| Formula | System | Theory | Remark | Result |
|---|---|---|---|---|
| Si-doped polar orthorhombic (Pca2_1) Hf0.5Zr0.5O2 with Si on 3.12% of the cation sites and uncompensated vacancies on 3.12% of the O sites | σ = 0, Zr16Hf15SiO62 SQS (one configuration), homogeneous P reversal through P4_2/nmc | r²SCAN+rVV10 | - | mean anion displacement relative to the cations 0.522 angstrom; average dynamical charge per anion along the switching path -2.12 e |
| a Si dangling bond (backed by three N) with As in place of the Si near the interface of SiO2 on Si3N4 | 6.8 Å into the amorphous Si3N4 from interface 1 | TASK | one site in one model; one charge is only metastable; the glass itself may hold the carrier; the same calculation in HSE06 missed its lab check | (+2/0) charge transition level above the VBM of amorphous Si3N4 -0.05 eV; (+1/0) charge transition level above the VBM of amorphous Si3N4 -0.30 eV |
| gaseous Ru(HCOO)Cl3 | - | PBE0-D3(BJ)//ωB97X-V | - | ΔE(triplet → singlet) 12.9 kJ/mol; energy of the quintet relative to the triplet 13.0 kJ/mol |
| the gas-phase ligand exchange Pt(MeCp)(CH3)3 + SiCl4 → Pt(MeCp)(CH3)2Cl + SiCl3CH3 | - | PW6B95-D3(BJ)//ωB97X-D3(BJ) | not checked against measurements | Δ_rH(298 K) -7.5 kJ/mol |